DFT results

crystal	space group	method	Mn-site bond length averaged over the 4 nearest neighbours [angstrom]
monoclinic Cu2MnSiS3Se	Cm, monoclinic	r2SCAN	2.459
monoclinic Cu2MnSiSSe3	Cm, monoclinic	r2SCAN	2.522
monoclinic Mn3AsCl2Br	Pm, monoclinic	PBEsol	2.466